Calculated properties

Formula; Space group; Case; Theory; Remark; Result
monoclinic HfO₂; P2₁/c, #14; Au-for-Hf substitution (AuHf), net magnetization 1 μB (q = 0), 0 μB (q = -1); HISS; "one charge is never the lowest (negative U); such values missed their lab check"; "vertical photoluminescence energy for electron capture at charge 0 3.34 eV; E_opt (vertical), electron photoionization to the conduction band from charge -1 6.32 eV"
low quartz (O₂Si); -; Hf–H complex (Hf(Si)–Hᵢ), net magnetization 0 μB (q = +1), 1 μB (q = 0); DFT-HSE06; "one charge is never the lowest (negative U); such energies were too low in their lab check"; "vertical photoluminescence energy for electron capture at charge +1 0.53 eV; E_opt (vertical), electron photoionization to the conduction band from charge 0 4.11 eV; vertical emission energy for radiative capture of a hole by the defect in charge state 0 3.71 eV; vertical valence-band-to-defect transition energy, initial charge +1 7.29 eV"